According to HSE06 on r2SCAN geometries, an O atom (bonded to 3 In; 3.89 Å from the defect) at interstitial H (charge -1; as H on metal; nearest metals In at 1.8 Å, In at 2.0 Å, In at 3.1 Å, In at 3.4 Å and In at 3.4 Å) in In2O3 with an amorphous structure (remark: such values missed their lab check; a learned potential made the glass; usually not the lowest form at this charge; includes a lasting rearrangement of the glass) has a ¹⁷O C_Q of 4.84 MHz.
At the HSE06 on r2SCAN geometries level, an O atom (bonded to 2 In and 2 Ga; 2.55 Å from the defect) at an O vacancy holding one H (charge +1; as H on metal; the missing O was bonded to 1 In and 3 Ga; nearest metals Ga at 2.0 Å, In at 2.3 Å, Ga at 2.4 Å, Ga at 2.9 Å and In at 3.6 Å) in non-crystalline In-Ga oxide of metal composition In:Ga = 1:5 (remark: such values missed their lab check; a learned potential made the glass) shows a ¹⁷O C_Q of -3.63 MHz.
According to HSE06 on r2SCAN geometries, an O atom (bonded to 1 In, 1 Ga and 2 Zn; 3.43 Å from the defect) at an O vacancy holding two H (charge +2; as one H on metal and a hydroxyl; the missing O was bonded to 3 In and 1 Ga; nearest metals In at 2.1 Å, In at 2.2 Å, Ga at 2.3 Å, In at 2.4 Å and Ga at 3.4 Å) in InGaZnO4 with an amorphous structure (remark: such values missed their lab check; a learned potential made the glass) has a ¹⁷O C_Q of -2.75 MHz.
According to HSE06 on r2SCAN geometries, an O atom (bonded to 1 In and 2 Ga; to 2 In and 2 Ga without the defect; 2.65 Å from the defect) at an O vacancy holding one H (charge -1; as H on metal; the missing O was bonded to 4 Ga; nearest metals Ga at 1.7 Å, Ga at 2.0 Å, Ga at 2.2 Å, Ga at 2.2 Å and Ga at 3.3 Å) in non-crystalline In-Ga oxide of metal composition In:Ga = 1:2 (remark: such values missed their lab check; a learned potential made the glass; it may ionize in a larger cell; metals trap two of the electrons, and in HSE06 such forms are almost never as stable as charge +1) has a ¹⁷O C_Q of 5.60 MHz.